the aqueous cleavage of the Si-O bond of Si(CH3)-O at a corner of the cage Si4O6, whose other corners bear H (a cluster model of a low-k organosilicate) by HF, 3 further explicit waters, etchant at 1 mol/L, associative path by PBE0-D3(BJ)/SMD//B3LYP-D4 (remark: this method missed its lab check; the change with temperature is unreliable) -> log10 of the reaction rate per bond in 1/s from the Eyring equation at 80 °C with 1 M etchant 2.4
aqueous GeH₂(OH)-TeGeH₃ + H₃PO₄ reaction (Ge–Te cleavage, GeTe cluster model), 3 further explicit waters, etchant at 1 mol/L, direct path with no adduct by ωB97M-V/C-PCM//B3LYP-D4 (remark: this method missed its lab check; the change with temperature is unreliable; the vibrations don't confirm a saddle) -> log10 of the reaction rate per bond in 1/s from the Eyring equation at 80 °C with 1 M etchant -0.8, log10 of the reaction rate per bond in 1/s from the Eyring equation at 160 °C with 1 M etchant -0.4
the aqueous cleavage of the As-O bond of As(OH)2-OAs(OH)2 (a cluster model of the native oxide of a III-V compound of As) by HF2⁻, 3 further explicit waters, etchant at 1 mol/L, direct path with no adduct by PBE0-D3(BJ)/SMD//B3LYP-D4 (remark: this method missed its lab check; the change with temperature is unreliable) -> log10 of the reaction rate per bond in 1/s from the Eyring equation at 80 °C with 1 M etchant 2.6
Si-O bond breaking by H₃PO₄ in the water-solvated Si(CH₃)₂(OH)-OSiH₃ cluster model of a low-permittivity organosilicate, 3 further explicit waters, etchant at 1 mol/L, direct path with no adduct by ωB97M-V/C-PCM//B3LYP-D4 (remark: this method missed its lab check; the change with temperature is unreliable) -> log10 of the reaction rate per bond in 1/s from the Eyring equation at 80 °C with 1 M etchant -3.8, log10 of the reaction rate per bond in 1/s from the Eyring equation at 160 °C with 1 M etchant -2.7
Si–Si bond-breaking reaction of NH₄⁺/F⁻ with Si(SiH₃)F₂-SiH₃, a cluster model for silicon, in water, 3 further explicit waters, etchant at 1 mol/L, its parts already together, associative path by PBE0-D3(BJ)/SMD//B3LYP-D4 (remark: this method missed its lab check; the change with temperature is unreliable) -> log10 of the Eyring rate constant per bond (s⁻¹) at 80 °C and 1 M preassociated etchant 2.0
B-O bond cleavage in B(OH)₂-OSi(OH)₃ (a borosilicate glass cluster model) by F⁻ in aqueous solution, 3 further explicit waters, etchant at 1 mol/L, associative path by ωB97M-V/C-PCM//B3LYP-D4 (remark: this method missed its lab check; the change with temperature is unreliable) -> log10 of the reaction rate per bond in 1/s from the Eyring equation at 80 °C with 1 M etchant 3.0
HF₂⁻ attack on a Ga(OH)₂(H₂O)-AsH₂ cluster representing GaAs with Ga–As bond rupture in aqueous medium, 3 further explicit waters, etchant at 1 mol/L, a path on which the metal first binds the new group by r²SCAN-D4/SMD//B3LYP-D4 (remark: this method missed its lab check; the change with temperature is unreliable; the metal has fewer neighbors than in many solids, so may react far more easily than its film; the metal may hold too few waters; ωB97M-V's barriers on metals are below measured ones) -> log10 of the reaction rate per bond in 1/s from the Eyring equation at 80 °C with 1 M etchant 1.0
aqueous-phase scission of the silicon–oxygen bond in Si(OSiH₃)(OH)₂-OSiH₃ (a molecular model for SiO₂) by H₂O₂ (whose oxygen–oxygen bond stays intact), 3 further explicit waters, etchant at 1 mol/L, associative path by DLPNO-CCSD(T)/CBS//B3LYP-D4 plus ωB97M-V/SMD solvation (remark: this method missed its lab check; the change with temperature is unreliable) -> log10 of the reaction rate per bond in 1/s from the Eyring equation at 80 °C with 1 M etchant -2.6
OH⁻ attack on a Ga(OH)₂(H₂O)-AsH₂ cluster representing GaAs with Ga–As bond rupture in aqueous medium, 4 further explicit waters, etchant at 1 mol/L, hydrolysis by ωB97M-V/C-PCM//B3LYP-D4 (remark: this method missed its lab check; the change with temperature is unreliable; rough, as its top isn't a saddle; the metal has fewer neighbors than in many solids, so may react far more easily than its film; the metal may hold too few waters; ωB97M-V's barriers on metals are below measured ones) -> log10 of the reaction rate per bond in 1/s from the Eyring equation at 80 °C with 1 M etchant 0.9
Si-O cleavage by aqueous HO₂⁻ (O-O bond preserved) in a Si(OH)₃-OSi(OH)₃ cluster representing SiO₂, 3 further explicit waters, etchant at 1 mol/L, associative path by LC-ωPBE-D3(BJ)/SMD//B3LYP-D4 (remark: this method missed its lab check; the change with temperature is unreliable) -> log10 of the reaction rate per bond in 1/s from the Eyring equation at 80 °C with 1 M etchant 3.4
aqueous Ga(OH)F(H₂O)-OGa(OH)₂(H₂O) + HCl reaction (Ga–O cleavage, Ga₂O₃ cluster model), 3 further explicit waters, etchant at 1 mol/L, its parts already together, a path on which the metal first binds the new group by LC-ωPBE-D3(BJ)/SMD//B3LYP-D4 (remark: this method missed its lab check; the change with temperature is unreliable; the metal has fewer neighbors than in many solids, so may react far more easily than its film; the metal may hold too few waters; ωB97M-V's barriers on metals are below measured ones; forms with a further bridge, which can be much lower, were left out) -> log10 of the Eyring rate constant per bond (s⁻¹) at 80 °C and 1 M preassociated etchant 6.1
Si-Si bond-breaking attack of HF₂⁻(aq) on the SiH(SiH₃)(OH)-SiH₃ cluster model of silicon, 3 further explicit waters, etchant at 1 mol/L, associative path by DLPNO-CCSD(T)/CBS//B3LYP-D4 plus ωB97M-V/SMD solvation (remark: this method missed its lab check; the change with temperature is unreliable) -> log10 of the reaction rate per bond in 1/s from the Eyring equation at 80 °C with 1 M etchant 0.3
OH⁻ attack on a GeH(SiH₃)₂-SiH₃ cluster representing SiGe with Ge–Si bond rupture in aqueous medium, 3 further explicit waters, etchant at 1 mol/L, direct path with no adduct by ωB97M-V/C-PCM//B3LYP-D4 (remark: this method missed its lab check; the change with temperature is unreliable; ωB97M-V's barriers for Ge and SiGe are far above those from measured etch rates) -> log10 of the reaction rate per bond in 1/s from the Eyring equation at 80 °C with 1 M etchant -6.8
Si-O bond breaking by H₃PO₄ (aqueous, SiO_xN_y cluster model Si(NH₂)(OH)₂-OSiH₃), 3 further explicit waters, etchant at 1 mol/L, associative path by PBE0-D3(BJ)/SMD//B3LYP-D4 (remark: this method missed its lab check; the change with temperature is unreliable; probably overstates the barrier, as another protonated group would leave first) -> log10 of the reaction rate per bond in 1/s from the Eyring equation at 80 °C with 1 M etchant 2.8, log10 of the reaction rate per bond in 1/s from the Eyring equation at 160 °C with 1 M etchant 4.7
neutral aqueous hydrolysis of InCl₂(H₂O)–PH₂ (a cluster mimicking InP) at the In–P bond, 3 further explicit waters, in pure water, hydrolysis by ωB97M-V/C-PCM//B3LYP-D4 (remark: this method missed its lab check; the change with temperature is unreliable; the metal has fewer neighbors than in many solids, so may react far more easily than its film; the metal may hold too few waters; ωB97M-V's barriers on metals are below measured ones) -> log10(k_Eyring/s⁻¹) per bond at 80 °C in pure water -0.4, log10(k_Eyring/s⁻¹) per bond at 160 °C in pure water 0.4
acid attack by aqueous H₃O⁺ on the silicon nitride model cluster Si(NHSiH₃)₂(NH₂)-NHSiH₃ with hydrolysis of its Si–N bond, 3 further explicit waters, etchant at 1 mol/L, associative path by ωB97M-V/C-PCM//B3LYP-D4 (remark: this method missed its lab check; the change with temperature is unreliable; ωB97M-V's Si-N barriers are far below those from measured etch rates) -> log10 of the reaction rate per bond in 1/s from the Eyring equation at 80 °C with 1 M etchant 5.7, log10 of the reaction rate per bond in 1/s from the Eyring equation at 160 °C with 1 M etchant 6.3
Si–O bond cleavage in SiF₃-OAs(OH)₂ (a cluster model of As-doped oxide) by aqueous H₃PO₄, 3 further explicit waters, etchant at 1 mol/L, associative path by r²SCAN-D4/SMD//B3LYP-D4 (remark: this method missed its lab check; the change with temperature is unreliable) -> log10 of the reaction rate per bond in 1/s from the Eyring equation at 80 °C with 1 M etchant 5.4, log10 of the reaction rate per bond in 1/s from the Eyring equation at 160 °C with 1 M etchant 4.6
aqueous oxidation of the Si-C bond of Si(OH)3-CH2SiH3 (a cluster model of SiC or SiCO) by HO2⁻, 3 further explicit waters, etchant at 1 mol/L, multistep oxidation by PBE0-D3(BJ)/SMD//B3LYP-D4 (remark: this method missed its lab check; the change with temperature is unreliable) -> log10 of the reaction rate per bond in 1/s from the Eyring equation at 80 °C with 1 M etchant -4.2
aqueous Si(OH)₃-NHSi(CH₃)₃ + HF reaction (Si–N cleavage, SiCN cluster model), 3 further explicit waters, etchant at 1 mol/L, associative path by ωB97M-V/C-PCM//B3LYP-D4 (remark: this method missed its lab check; the change with temperature is unreliable; ωB97M-V's Si-N barriers are far below those from measured etch rates) -> log10 of the reaction rate per bond in 1/s from the Eyring equation at 80 °C with 1 M etchant 7.3
aqueous cleavage of the Si-Si bond of SiH2(OH)-SiH2PH2 (a cluster model of phosphorus-doped silicon) by HF, 3 further explicit waters, etchant at 1 mol/L, associative path by LC-ωPBE-D3(BJ)/SMD//B3LYP-D4 (remark: this method missed its lab check; the change with temperature is unreliable) -> log10 of the reaction rate per bond in 1/s from the Eyring equation at 80 °C with 1 M etchant -3.6
aqueous cleavage of the Ge-H bond of GeH(GeH3)2-H (a cluster model of germanium) by two HF, 3 further explicit waters, etchant at 1 mol/L, its parts already together, direct path with no adduct by r²SCAN-D4/SMD//B3LYP-D4 (remark: this method missed its lab check; the change with temperature is unreliable; ωB97M-V's barriers for Ge and SiGe are far above those from measured etch rates) -> log10 of the Eyring rate constant per bond (s⁻¹) at 80 °C and 1 M preassociated etchant -7.1
aqueous oxidation of the Si-Si bond of SiH2(OH)-Si(SiH3)(GeH3)2 (a cluster model of SiGe) by HO2⁻, 3 further explicit waters, etchant at 1 mol/L, multistep oxidation by PBE0-D3(BJ)/SMD//B3LYP-D4 (remark: this method missed its lab check; the change with temperature is unreliable) -> log10 of the reaction rate per bond in 1/s from the Eyring equation at 80 °C with 1 M etchant 7.4
aqueous Sn(OH)₃-OSn(OH)₃ + H₂SO₄ reaction (Sn–O cleavage, SnO₂ cluster model), 3 further explicit waters, etchant at 1 mol/L, its parts already together, a path on which the metal first binds the new group by PBE0-D3(BJ)/SMD//B3LYP-D4 (remark: this method missed its lab check; the change with temperature is unreliable; the metal has fewer neighbors than in many solids, so may react far more easily than its film; the metal may hold too few waters; ωB97M-V's barriers on metals are below measured ones; forms with a further bridge, which can be much lower, were left out) -> log10 of the Eyring rate constant per bond (s⁻¹) at 80 °C and 1 M preassociated etchant 5.8, log10 of the Eyring rate constant per bond (s⁻¹) at 160 °C and 1 M preassociated etchant 7.2
Si-C cleavage by F⁻(aq) in Si(OH)₃-CH₂CH₂SiH₃ (cluster model for SiC or SiCO), 3 further explicit waters, etchant at 1 mol/L, associative path by PBE0-D3(BJ)/SMD//B3LYP-D4 (remark: this method missed its lab check; the change with temperature is unreliable) -> log10 of the reaction rate per bond in 1/s from the Eyring equation at 80 °C with 1 M etchant -12.9
the aqueous cleavage of the Si-C bond of Si(OSiH3)3-CH3 (a cluster model of a low-k organosilicate) by F⁻ with NH4⁺, 3 further explicit waters, etchant at 1 mol/L, its parts already together, direct path with no adduct by LC-ωPBE-D3(BJ)/SMD//B3LYP-D4 (remark: this method missed its lab check; the change with temperature is unreliable) -> log10 of the Eyring rate constant per bond (s⁻¹) at 80 °C and 1 M preassociated etchant -16.1
Si-H bond cleavage in SiH(SiH₃)₂-H (Si cluster model) by aqueous HF, 3 further explicit waters, etchant at 1 mol/L, associative path by ωB97M-V/C-PCM//B3LYP-D4 (remark: this method missed its lab check; the change with temperature is unreliable) -> log10 of the reaction rate per bond in 1/s from the Eyring equation at 80 °C with 1 M etchant -3.0
the aqueous cleavage of the Si-N bond of Si(OH)2-NH in the ring Si(OH)2NH(SiH2NH) (a cluster model of silicon nitride) by HF2⁻, 3 further explicit waters, etchant at 1 mol/L, associative path by ωB97M-V/C-PCM//B3LYP-D4 (remark: this method missed its lab check; the change with temperature is unreliable; ωB97M-V's Si-N barriers are far below those from measured etch rates) -> log10 of the reaction rate per bond in 1/s from the Eyring equation at 80 °C with 1 M etchant 3.8
the aqueous cleavage of the Al-O bond of Al(OH)2(H2O)-OSi(OH)3 (a cluster model of a silicate of Al) by H3PO4, 3 further explicit waters, etchant at 1 mol/L, a path on which the metal first binds the new group by LC-ωPBE-D3(BJ)/SMD//B3LYP-D4 (remark: this method missed its lab check; the change with temperature is unreliable; the metal has fewer neighbors than in many solids, so may react far more easily than its film; the metal may hold too few waters; ωB97M-V's barriers on metals are below measured ones; forms with a further bridge, which can be much lower, were left out) -> log10 of the reaction rate per bond in 1/s from the Eyring equation at 80 °C with 1 M etchant 7.4, log10 of the reaction rate per bond in 1/s from the Eyring equation at 160 °C with 1 M etchant 8.3
Si–H oxidation in Si(GeH₃)(SiH₃)(OH)–H (SiGe model cluster) by HO₂⁻(aq), 3 further explicit waters, etchant at 1 mol/L, multistep oxidation by ωB97M-V/C-PCM//B3LYP-D4 (remark: this method missed its lab check; the change with temperature is unreliable) -> log10 of the reaction rate per bond in 1/s from the Eyring equation at 80 °C with 1 M etchant 3.8
the aqueous cleavage of the Si-O bond of Si(OH)3-OH by HF, 1 further explicit water, etchant at 1 mol/L, associative path by DLPNO-CCSD(T)/CBS//B3LYP-D4 plus ωB97M-V/SMD solvation (remark: this method missed its lab check; the change with temperature is unreliable) -> log10 of the reaction rate per bond in 1/s from the Eyring equation at 80 °C with 1 M etchant -1.3
Si-Si bond-breaking attack of OH⁻(aq) on the Si(OH)₂F-SiH₃ cluster model of silicon, 3 further explicit waters, etchant at 1 mol/L, associative path by DLPNO-CCSD(T)/CBS//B3LYP-D4 plus ωB97M-V/SMD solvation (remark: this method missed its lab check; the change with temperature is unreliable) -> log10 of the reaction rate per bond in 1/s from the Eyring equation at 80 °C with 1 M etchant 5.2
Si-Br bond cleavage in SiH₂(SiH₃)-Br (cluster model of halogen-etched Si) by aqueous HF₂⁻, 3 further explicit waters, etchant at 1 mol/L, associative path by LC-ωPBE-D3(BJ)/SMD//B3LYP-D4 (remark: this method missed its lab check; the change with temperature is unreliable; rough, as its top isn't a saddle) -> log10 of the reaction rate per bond in 1/s from the Eyring equation at 80 °C with 1 M etchant 6.7